Calculations on oxygen interstitial (O_i) in a-In-Ga-Zn-O with In:Ga:Zn = 1:2:1 (at a site where it rests at charge 0 as a peroxide ion, with O bonded to Ga at 1.87 Å, Zn at 2.22 Å, and O bonded to Zn at 1.96 Å, In at 2.15 Å, Fermi level at the conduction band minimum, against ½O2) with HSE (remark: a learned potential made the glass; not checked against measurements, and a related check on crystals missed; a single hole may be bound too weakly; one site in one model; includes a lasting rearrangement of the glass) yield a formation energy of the defect in the -1 charge state of 0.39 eV. With HISS, we obtain for O_i in a-In-Ga-O (In:Ga = 1:2) (relative to (1/2)O$_{2}$ with E$_{F}$ at the CB minimum, site whose relaxed q = 0 state is a peroxy group, bonds in Å: first O to Ga 1.93 and In 2.58, second O to In 2.09 and 2.22) (remark: a learned potential made the glass; not checked against measurements, and a related check on crystals missed; a single hole may be bound too weakly; one site in one model) a formation energy of the defect in the -1 charge state of -0.17 eV. Calculations on Cp adsorbed on Si-terminated NiSi2(111) precovered with 5.2 CH3 per nm² (1.15 nm² surface supercell) with r2SCAN+rVV10//rev-vdW-DF2 (remark: the same calculation in rev-vdW-DF2 missed its lab check on clean surfaces) yield a formation energy (reference species: CH$_{4}$(g), H$_{2}$(g)) of 6.45 eV and a coverage-induced change in adsorption energy from the clean surface (positive if weaker) of 0.59 eV. With HISS, we obtain for interstitial Cl near the interface of amorphous HfO2 on amorphous InGaZn4O7 (3.2 Å into the amorphous InGaZn4O7 from interface 2, bonded to 3 Hf + 1 In + 1 Zn at charge +3, bonded to 2 Zn at charge -1, Fermi level at the VBM of amorphous InGaZn4O7, against Cl2 molecules) (remark: one site in one model; not checked against measurements) a formation energy, charge state 0 of 1.84 eV and a formation energy, charge state -1 of 3.83 eV.